Computed values

Q: What does r2SCAN+rVV10 give for r-BN [R3m] (T/K = 600)?
A: The median speed of the phonons responsible for heat conduction along the hardest heat-flow direction is 3.6 km s⁻¹ and the median τ of heat-carrying phonons along the direction of lowest κ is 6.8 ps.

Q: What does r2SCAN+rVV10 give for RhSbS₄ [C2/m] (T/K = 600)?
A: The κ-weighted median phonon group velocity for transport along the most conductive direction is 3.0 km s⁻¹ and the median τ of heat-carrying phonons along the κ_max direction is 12 ps.

Task: estimate the r2SCAN meta-GGA result for AgPt₂Se₃ [P-3m1] (T/K = 600).
Answer: κ-weighted median phonon group velocity for transport along the most conductive direction 1.3 km s⁻¹ and median τ of heat-carrying phonons along the κ_max direction 4.2 ps

Task: estimate the r2SCAN+rVV10 result for 2H-GaS (T/K = 600).
Answer: κ-weighted median phonon group velocity for transport along the most conductive direction 2.2 km s⁻¹ and median τ of heat-carrying phonons along the κ_max direction 18 ps

Task: estimate the r2SCAN meta-GGA result for SrPd(SeO₃)₂ [C2/c] (T/K = 300).
Answer: median speed of the phonons responsible for heat conduction along the hardest heat-flow direction 1.2 km s⁻¹ and median τ of heat-carrying phonons along the direction of lowest κ 8.2 ps

Task: estimate the r2SCAN meta-GGA result for Nd₃BeCrS₇ [P6₃] (T/K = 300).
Answer: median speed of the phonons responsible for heat conduction along the hardest heat-flow direction 1.8 km s⁻¹ and median τ of heat-carrying phonons along the direction of lowest κ 21 ps

Task: estimate the r2SCAN+rVV10 result for AcHICl [R3m] (at 600 K).
Answer: κ-weighted median phonon group velocity for transport along the most conductive direction 1.7 km s⁻¹ and median τ of heat-carrying phonons along the κ_max direction 7.8 ps

Q: What does r2SCAN meta-GGA give for PbTi₂O₅ [Pmmn] (T/K = 300)?
A: The median speed of the phonons responsible for heat conduction along the hardest heat-flow direction is 1.4 km s⁻¹ and the median τ of heat-carrying phonons along the direction of lowest κ is 2.1 ps.